With MS-B86bl, we obtain for a Sb(Al) center in cubic Mn2CoAl [F-43m, #216] (doped with 25% antimony) a net spin magnetic moment per cell of 34 μB and a maximum site-projected spin moment of 3.657 μB.
Calculations on a Ni(V) center in scheelite-type YVO4 [I4_1/a, #88] (doped with 25% nickel) with r2SCAN+rVV10 (remark: doubtful: the cells may be in different spin or electronic states, so their differences needn't come from the stated change) yield a net spin magnetic moment per cell of 5 μB and a maximum site-projected spin moment of 2.140 μB.
Calculations on a neutral Va(O) center in hexagonal KMnCO3F [P-6c2, #188] (42-atom supercell) with r2SCAN+rVV10 (remark: not the ground state) yield a net spin magnetic moment per cell of 30 μB and a maximum site-projected spin moment of 4.360 μB.
Calculations on Hf substituting for Y in Y3ScO6 [R-3] (1 in 12) with DFT-r2SCAN yield a net spin magnetic moment per cell of 1 μB and a maximum site-projected spin moment of 0.162 μB.
With TASK, we obtain for La substituting for Sr (site 2 of 2) in Sr8AuAs5 [I-4] (1 in 16) a net spin magnetic moment per cell of 0.980 μB.
Calculations on a neutral Va(La) center in rhombohedral La3MoO6 [R-3, #148] (40-atom supercell) with DFT-r2SCAN (remark: not the ground state) yield a net spin magnetic moment per cell of 9 μB and a maximum site-projected spin moment of 1.712 μB.
Calculations on a neutral Ca vacancy in NaCaCoH6 [F-43m] (36-atom cell) with r2SCAN+SOC yield a net spin magnetic moment per cell of 1.995 μB, a maximum site-projected spin moment of 0.576 μB and a largest magnitude of the atomic orbital moment μL of 0.037 μB.
With DFT-r2SCAN, we obtain for a neutral P vacancy (site 1 of 2) in Al5P3As2 [C2] (30-atom cell) a net spin magnetic moment per cell of 1 μB and a maximum site-projected spin moment of 0.080 μB.
With SCAN+rVV10, we obtain for a neutral Va(Mg) center in orthorhombic CaMg2S3 [Immm, #71] (30-atom supercell) (remark: doubtful: the moment doesn't fit the electron count, so bands are partly filled on this k-mesh) a net spin magnetic moment per cell of 1.484 μB and a maximum site-projected spin moment of 0.181 μB.
With r2SCAN+rVV10, we obtain for a neutral Va(O) center in monoclinic H4FeO2Br2 [C2/m, #12] (36-atom supercell) a net spin magnetic moment per cell of 16 μB and a maximum site-projected spin moment of 3.515 μB.
Calculations on a neutral Va(F) center in trigonal CsHgAlF6 [P312, #149] (27-atom supercell) with DFT (LDA) yield a net spin magnetic moment per cell of 1 μB and a maximum site-projected spin moment of 0.737 μB.
With MS-PBEl, we obtain for a neutral Va(Se) center in rhombohedral La3SeO3 [R-3, #148] (28-atom supercell) a net spin magnetic moment per cell of 0.001 μB and a maximum site-projected spin moment of 0.001 μB.
Calculations on a Rh(Ge) center in α-quartz GeO2 [P3_121, #152] (doped with 16.7% rhodium) with DFT (LDA) yield a net spin magnetic moment per cell of 1 μB and a maximum site-projected spin moment of 0.605 μB.
With mBEEF, we obtain for a neutral Si(i) center in orthorhombic SnSi4 [Imma, #74] (50-atom supercell) (remark: doubtful: the moment doesn't fit the electron count, so bands are partly filled on this k-mesh) a net spin magnetic moment per cell of 0.980 μB and a maximum site-projected spin moment of 0.125 μB.
Calculations on a P(S) center (site 1 of 2) in hexagonal KS [P-62m, #189] (1/18 substitution) with DFT-r2SCAN yield a net spin magnetic moment per cell of 0.999 μB and a maximum site-projected spin moment of 0.287 μB.
With PBEsol+D3(BJ), we obtain for a Sn(Bi) center in monoclinic BaAgBiSe3 [P2_1/m, #11] (1/4 substitution) (remark: doubtful: the moment doesn't fit the electron count, so bands are partly filled on this k-mesh) a net spin magnetic moment per cell of 0.553 μB and a maximum site-projected spin moment of 0.109 μB.